DFT results

We ran DFT (PBEsol) on Ag2Mg3P2S (space group P4/mmm, tetragonal) and found that its formation energy is -0.51 eV atom⁻¹.

When La2Ni4GeP3 (space group P4mm) is calculated with DFT (PBE), the net magnetic moment μ is 0.00 μB per atom.